Simulation summary

A pair made of La substituting for Al and Zn substituting for Al (LaAl–ZnAl) in α-Al$_2$O$_3$ (charge 0, spin 1/2, about C1 symmetry, nucleus: Al with 6 O at 1.85 to 1.98 Å, 1.85 Å from the atom with the most spin) was studied in PBEsol on HSE06 geometries (remark: the isotropic part lacks core polarization), where its isotropic hyperfine parameter a for ²⁷Al equals -11.8 MHz and its ²⁷Al anisotropic hyperfine constant b (A∥ = a + 2b) equals 0.65 MHz.